DFT results

Within r²SCAN+rVV10 and r²SCAN, SrCaSeS (R3m) is found to have a mean LO phonon frequency ω<sub>LO</sub> of 34 meV.
LaYCu2O2Se2 (P4mm) was studied in r2SCAN, where its mean LO phonon frequency ω<sub>LO</sub> equals 36 meV.
MgCd<sub>2</sub>O<sub>3</sub> (Cmc2<sub>1</sub>) was studied in r2SCAN, where its mean LO phonon frequency ω<sub>LO</sub> equals 61 meV.
Within r2SCAN, TiMnCoSi (F-43m) is found to have a mean LO phonon frequency ω<sub>LO</sub> of 53 meV.
Ag<sub>2</sub>BiAlS<sub>4</sub> (Pmn2<sub>1</sub>) was studied in r2SCAN, where its mean LO phonon frequency ω<sub>LO</sub> equals 30 meV.
Ba<sub>2</sub>Ti<sub>4</sub>O<sub>9</sub>F<sub>2</sub> (C2/m) was studied in r2SCAN, where its mean LO phonon frequency ω<sub>LO</sub> equals 79 meV.
Within r²SCAN+rVV10 and r²SCAN, MgCd<sub>2</sub>ZnTe<sub>4</sub> (I-4) is found to have a mean LO phonon frequency ω<sub>LO</sub> of 23 meV.
Within r2SCAN, MgSeO<sub>3</sub> (Pnma) is found to have a mean LO phonon frequency ω<sub>LO</sub> of 69 meV.
Within r2SCAN, TaON (I41md) is found to have a mean LO phonon frequency ω<sub>LO</sub> of 82 meV.
Within r2SCAN, LiLa2HO3 (Immm) is found to have a mean LO phonon frequency ω<sub>LO</sub> of 65 meV.
Within r²SCAN+rVV10 and r²SCAN, smirnite (Bi<sub>2</sub>O<sub>2</sub>(TeO<sub>3</sub>)) is found to have a mean LO phonon frequency ω<sub>LO</sub> of 38 meV.
Within r2SCAN, Er3CuSnS7 (P63) is found to have a mean LO phonon frequency ω<sub>LO</sub> of 31 meV.